DFT results

Within DFT (PBE), Bi2TaNbO8 (space group Pm) (remark: doubtful: it includes the strain energy of another functional's geometry) is found to have an energy of mixing from BiTaO4 and BiNbO4 in the Pmn21 structure of -0.729 meV/atom.